Within HSE, a zinc-site vacancy neighboring the hydrogen interstitial in wurtzite zinc(II) oxide [P63mc] (charge +1, spin 1, about Cs symmetry, nucleus: Zn with 4 O at 1.94 to 2.01 Å, 2.01 Å from the atom with the most spin, mean of 2 alike, the lower in isotropic coupling's size of 2 such) (remark: the isotropic part lacks core polarization) is found to have a smallest-magnitude principal value of the ⁶⁷Zn hyperfine tensor of -8.18 MHz, an intermediate-magnitude principal value of the ⁶⁷Zn hyperfine tensor of -8.96 MHz and a zinc-67 hyperfine interaction along the principal axis of strongest coupling of -11.3 MHz.